Computed values

C (Fd-3m), Be on C's site next to O on C's site, charge -1, spin 1/2, about Cs symmetry by PBEsol on HSE06 geometries → N↑ − N↓ summed over all Be atoms 0.00 electrons, N↑ − N↓ summed over all C atoms 0.90 electrons, N↑ − N↓ summed over all O atoms 0.10 electrons
4H-SiC (#186), Be_Si–Ti_Si complex, 4H polytype, charge 0, spin 1, on the hexagonal site of Si and the quasi-cubic site of Si, about Cs symmetry by PBEsol on HSE06 geometries → N↑ − N↓ summed over all Be atoms 0.09 electrons, N↑ − N↓ summed over all C atoms 1.67 electrons, N↑ − N↓ summed over all Si atoms 0.14 electrons, N↑ − N↓ summed over all Ti atoms 0.10 electrons